Computed values

Within ωB97X-D3(BJ), the precursor complex in the gas-phase ligand metathesis of Sc(C<sub>2</sub>H<sub>5</sub>)<sub>2</sub>Cl with Zn(C<sub>2</sub>H<sub>5</sub>)<sub>2</sub> giving Sc(C<sub>2</sub>H<sub>5</sub>)<sub>3</sub> and Zn(C<sub>2</sub>H<sub>5</sub>)Cl (multiplicity = 1) is found to have a r(Sc–Cl) of the scissile bond of 2.36 Å, a Mayer bond index of the Sc-Cl bond that the reaction cleaves of 0.93, a r(Zn–C) of the scissile bond of 2.18 Å, a Mayer bond index of the Zn-C bond that the reaction cleaves of 0.50, a d(Sc–C) for the bond formed by the reaction of 2.27 Å and a scandium-carbon bond order from Mayer analysis for the bond that the reaction forms of 0.55.

layered hexagonal (held flat) ZnO with Ga on 12.5% of the cation sites and compensating vacancies on 6.25% of the cation sites (stress-free, one quasi-random Zn39Ga6O48 cell) was studied in DFT (PBEsol), where its unit-cell dimension a equals 3.399 Å and its unit-cell dimension along the c axis equals 4.462 Å.

a 5-atom Re cluster on bare TaC(100) (unreacted with the surface) was studied in r²SCAN+rVV10 (remark: this method missed its lab check), where its E(heaped or upright) − E(flat-lying) equals -0.72 eV.

A pair made of an Al-for-Si substitution and a Mg-for-Si substitution in β-Si<sub>3</sub>N<sub>4</sub> (defect charge 0, electron spin 1/2, point symmetry ~C1) was studied in r²SCAN on HSE06 geometries, where its combined contribution of all aluminum atoms to the net spin magnetisation equals 0.00 electrons, its combined contribution of all magnesium atoms to the net spin magnetisation equals 0.00 electrons, its combined contribution of all nitrogen atoms to the net spin magnetisation equals 1.03 electrons and its combined contribution of all silicon atoms to the net spin magnetisation equals -0.02 electrons.

The reaction O-H* + SiMeCl3 → O-SiMeCl2* + HCl (first ligand exchange) on hydroxylated α-Al<sub>2</sub>O<sub>3</sub> (0001) with a bridging OH density of 15.3 nm⁻² (slab area 1.37 nm² per cell) was studied in rev-vdW-DF2//r²SCAN+rVV10 (remark: r2SCAN+rVV10 missed its lab check on barriers), where its E<sub>act</sub> (adsorbed reactants → TS) equals 1.00 eV, its transition-state energy relative to the separated reactants equals 0.52 eV and its overall ΔE‡ including the desorption step (greatest rise from any state to any that follows it) equals 1.00 eV.

Within r²SCAN on r²SCAN+rVV10 geometries, an N atom (in C12H29N3Ta; bonded to 2 C and Ta; N-C 1.47 to 1.48 Å, N-Ta 2.03 Å) of the adsorbed product of the step O-H* + Ta(NtBu)(NEt2)3 → O-Ta(NtBu)(NEt2)2* + HNEt2 on hydroxylated m-ZrO<sub>2</sub>(-111) at a bridging OH coverage of 4.5 nm⁻² (θ = 0.75 nm⁻²) (remark: the product may have lower forms) is found to have a ground-state partial charge on N from Bader analysis of -1.29 e, a Bader charge on core-ionised N, counting the hole's positive charge of -1.20 e and a core-hole-induced increase in the adsorbate's Bader electron count (overestimates CT) of 0.22.

Within harmonic transition-state theory on RPBE//rev-vdW-DF2, the reaction Al(N(CH3)2)2(CH3)* → Al(N(CH3)2)(CH3)* + N(CH3)2* on Al-terminated Al3Ti(110) precovered with 8.6 C per nm² (cell cross-section 1.4 nm^2) (remark: the layer has a lower arrangement that the search missed; the surface itself rearranges; counts from the reactant's rearranged layer; may include a further rebuilding of the surface; any barrier to entering the layer is left out) is found to have a log₁₀ of the reaction probability per gas-surface collision at 300 °C, without blocking by the layer of 0.0.

the aqueous cleavage of the Si-O bond of Si(OH)3-OSi(NH2)3 (a cluster model of silicon oxynitride) by H3PO4 (3 further explicit waters, etchant at 1 mol/L, associative path) was studied in LC-ωPBE-D3(BJ)/SMD//B3LYP-D4 (remark: this method missed its lab check), where its reactant-complex free energy at 25 °C, referenced to the free reactants equals -25.4 kJ mol⁻¹, its free energy of the Si–O bond-forming transition state TS1 relative to the isolated reactants at 25 °C equals 20.9 kJ mol⁻¹, its free energy ΔG of the reaction intermediate referenced to infinitely separated reactants (adduct, 25 °C) equals 5.6 kJ mol⁻¹, its Gibbs free energy of TS2 (Si–O bond cleavage with 2 H transfers) relative to the separated reactants at 25 °C equals 36.2 kJ mol⁻¹ and its G(product complex) − G(separated reactants) at 25 °C equals -15.8 kJ mol⁻¹.

Within DFT (PBEsol), Pca2₁ ZrO<sub>2</sub> with 12.5% Ce on the cation sites (+2% biaxially strained (111) film, disorder represented by a single Zr<sub>28</sub>Ce<sub>4</sub>O<sub>64</sub> SQS, concerted polarization flip, polar and spacer layers exchanging roles) (remark: the same calculation in r2SCAN+rVV10 missed its lab check; real films switch at far lower fields) is found to have an intrinsic switching field from the maximum slope of the energy path, forward of 4.3 MV/cm and an intrinsic E<sub>c</sub> from the steepest slope of the path (backward) of 3.8 MV/cm.

Within DFT (r2SCAN), an O atom (bonded to 1 In and 3 Ga; 2.81 Å from the defect) at an O vacancy holding one H (charge -1; as H on metal; the missing O was bonded to 2 In and 2 Ga; nearest metals Ga at 1.6 Å, Ga at 1.7 Å, In at 2.5 Å, In at 2.9 Å and In at 3.5 Å) in amorphous In-Ga-Zn-O (In:Ga:Zn = 3:2:1) (remark: such values missed their lab check; a learned potential made the glass; metals trap two of the electrons, and in HSE06 such forms are almost never as stable as charge +1; includes a lasting rearrangement of the glass) is found to have a C_Q(¹⁷O) of 2.35 MHz and a quadrupolar asymmetry of 0.65.

A C atom (bonded to 2 H, N and C; C-N 1.51 Å, C-C 1.52 Å) of intact adsorbed Hf(NEtMe)4 on bare (10-10) face of AlN (θ = 0.59 nm⁻²) was studied in HSE06 ΔSCF on r²SCAN+rVV10 geometries (remark: not checked against measurements; partly dissociated, with a bond stretched by over 18%; at best metastable, as a reacted form is lower), where its C 1s binding energy shift relative to C bonded to 2 H, N and C in gas-phase Hf(NEtMe)4 equals -0.62 eV.

Within harmonic transition-state theory on optB88-vdW//rev-vdW-DF2, the reaction Al(N(CH3)2)3* → Al(N(CH3)2)2* + N(CH3)2* on Al-terminated θ-CuAl2(001) precovered with 2.2 Me-amd per nm² (1.83 nm² cell, Me-amd: N,N'-dimethylacetamidinate) (remark: the same calculation in rev-vdW-DF2 missed its lab check on clean surfaces' barriers; the layer rearranges into a higher form than its reference, and a lower one may exist; the layer has a lower arrangement that the search missed; may be too fast, as any rise to the separated fragments isn't counted) is found to have a log10 of the forward rate constant in s⁻¹ at 200 °C of 1.1, a log10 of the forward rate constant in s⁻¹ at 300 °C of 3.2 and a log10 of the forward rate constant in s⁻¹ at 400 °C of 4.8.

Within DFT (r2SCAN), an O atom (bonded to 4 Zn; 3.88 Å from the defect) at interstitial H (charge -1; as a hydroxyl; nearest metals Zn at 2.4 Å, Zn at 2.6 Å, Zn at 2.7 Å, Zn at 2.9 Å and Zn at 3.0 Å) in amorphous indium zinc oxide with an atomic In:Zn ratio of 1:5 (remark: not checked against measurements; a learned potential made the glass; it may ionize in a larger cell; metals trap two of the electrons, and in HSE06 such forms are almost never as stable as charge +1; without the cell's charged background, about 0.2 eV higher per unit of positive charge; with the core hole its sign may differ) is found to have an initial-state contribution to the O 1s binding energy shift from the average over O atoms in the defect-free film of -0.45 eV and an O 1s binding energy shift in the initial-state approximation, relative to the same atom without the defect of -0.03 eV.

Within DFT (PBEsol), GaN:Mg,W (12.5 and 4.17 cat%, respectively), layered hexagonal structure with the layers fixed flat (unstressed, disorder represented by a single Ga<sub>40</sub>Mg<sub>6</sub>W<sub>2</sub>N<sub>48</sub> quasirandom cell) (remark: not checked against measurements) is found to have an energy difference from the wurtzite phase, E − E<sub>wurtzite</sub> of 314.8 meV per formula unit.

the reaction Ir(acac)3* → Ir(acac)2* + acac* on Ir(111) precovered with 11.2 Al per nm² (1.61 nm² cell, acac: acetylacetonate) was studied in rev-vdW-DF2 (remark: this method missed its lab check on clean surfaces' barriers; the surface itself rearranges; the layer rearranges into a higher form than its reference, and a lower one may exist; the search may have missed a lower arrangement of the layer; DFT didn't follow the whole path), where its activation energy (E<sub>a</sub>) relative to the adsorbed reactant state equals 0.43 eV and its apparent activation barrier, referenced to the gas-phase reactant equals -3.03 eV.

Within LAK on r²SCAN geometries, an O atom (bonded to 2 Ga and 1 Zn at 1.78 to 2.22 Å) in amorphous In-Ga-Zn-O (In:Ga:Zn = 1:4:1) (pristine, quenched model 5) (remark: such values missed their lab check; a learned potential made the glass) is found to have a C_Q(¹⁷O) of 4.87 MHz.

Within HSE06-D3(BJ)//r²SCAN+rVV10, the etch step F2(g) → F (on a further Ge) + F (on its neighbour Si and the site's own Ge), with the surface's Si-Ge (the named bond) parted (the first reaction of F2 near the Ge-Si back bond of (*Si)2(*SiF)GeF) on 2×1-reconstructed Si<sub>0.5</sub>Ge<sub>0.5</sub>(100) surface, one F per dimer atom (near the site: one Si atom starts bonded to Si at 2.35, Ge at 2.39, Ge at 2.40, Ge at 2.40 Å, 1.22 nm² cell) (remark: not checked against measurements; one random arrangement of the alloy) is found to have an initial-state adsorption energy E<sub>ads</sub> (negative values indicate binding) of -0.04 eV and a reaction energy referenced to the separated reactants of -4.69 eV.

A vacancy of Ge next to interstitial H in α-quartz GeO2 [P3121] (charge 0, spin 1/2, about C1 symmetry, nucleus: O with 2 Ge at 1.74 to 1.75 Å, 2.9 Å from the atom with the most spin) was studied in hybrid DFT (HSE06), where its site-projected net spin of p character (PAW sphere) equals 0.011 electrons.

A Zn atom (bonded to 4 O; 3.76 Å from the defect) at an O vacancy (charge 0; the missing O was bonded to 2 In, 1 Ga and 1 Zn; nearest metals Ga at 1.6 Å, In at 1.9 Å, Zn at 2.3 Å, In at 2.7 Å and Ga at 3.0 Å) in amorphous In-Ga-Zn-O (In:Ga:Zn = 1:1:2) was studied in DFT (r2SCAN) (remark: not checked against measurements; a learned potential made the glass; includes a lasting rearrangement of the glass; with the core hole its sign may differ), where its initial-state contribution to the Zn 1s binding energy shift from the average over Zn atoms in the defect-free film equals -0.03 eV and its Zn 1s binding energy shift in the initial-state approximation, relative to the same atom without the defect equals 0.00 eV.

A pair made of C at a substitutional site and the Cl interstitial in diamond cubic Si [Fd-3m] (net magnetization 1 μB (q = 0), 0 μB (q = -1), metastable geometry for q = 0) was studied in r²SCAN + one-dimensional multiphonon theory with HSE06 coupling (remark: it has rearranged away from the named sites; such values missed their lab check badly, and real capture can be far faster), where its direct multiphonon electron capture cross-section at 300 K, charge state 0 equals 1.6e-16 cm².

N on C's site with added H near the interface of SiO2 on the polar faces of 4H-SiC (3.9 Å into the 4H-SiC from interface 1, the Si face, (0001), of 4H-SiC against SiO2) was studied in hybrid DFT (HSE06) (remark: one site in one model; the passivant doesn't stay bonded at the defect; its depth differs with its charge; not checked against measurements), where its binding energy of H (positive for bound) referenced to the H interstitial 7.0 Å deep in 4H-SiC, E<sub>F</sub> at the valence-band maximum of 4H-SiC equals -0.36 eV.

H_i point defect near the interface of a-La<sub>2</sub>O<sub>3</sub> on a-SiO<sub>2</sub> (1.8 Å from interface 2 in a-La<sub>2</sub>O<sub>3</sub>, bonded to 1 O for q = +1 and to 3 La for q = -1) was studied in hybrid DFT (HSE06) (remark: one site in one model; shallow levels aren't counted; includes a wider rearrangement of the stack), where its lowest-formation-energy charge state with the Fermi level at the valence band edge of amorphous La<sub>2</sub>O<sub>3</sub> equals 1 e and its stable charge state at the CBM of amorphous La<sub>2</sub>O<sub>3</sub> equals -1 e.

Within RPBE on r²SCAN+rVV10 geometries, the short-circuited TiN(111)/Pca2_1-HfO<sub>2</sub>(001)/TiN(111) heterostructure with each electrode terminated by its Ti plane (8 cation planes thick, rock-salt TiN strained to fit the film, abrupt single-domain model, polarization counted from cubic fluorite, with 1/2 O added and 1/2 H added for each outermost cation at its top interface, polarized toward the top interface) (remark: the same calculation in HSE06 missed its lab check) is found to have an n-type SBH (polarization away from the interface) of 1.02 eV, an electron Schottky barrier height with polarization pointing toward the interface of 1.09 eV, a hole Schottky barrier height with polarization pointing away from the interface of 3.55 eV and a Φ<sub>p</sub> (P pointing toward the interface) of 3.48 eV.

the protolysis of Rh(C4H6)Cp with HBr in the gas phase, yielding Rh(CH<sub>2</sub>CHCHCH<sub>2</sub>)Br + CpH was studied in transition-state theory with Eckart tunneling on ωB97M-V//ωB97X-D3(BJ) (remark: this method missed its lab check on rates), where its log₁₀ reaction probability per collision (100 °C, high-pressure limit) equals -15.9, its log₁₀ reaction probability per collision (200 °C, high-pressure limit) equals -13.5, its log₁₀ reaction probability per collision (300 °C, high-pressure limit) equals -11.9 and its log₁₀ reaction probability per collision (400 °C, high-pressure limit) equals -10.8.